| Formula | Space group | Method | Formation energy per atom [eV atom⁻¹] | expt. |
|---|---|---|---|---|
| Ca3Al2O6 | P1, no. 1 | r2SCAN | -3.23 | Ca3Al2O6 (Pa-3): formation enthalpy = -861 kcal/mol (298 K) |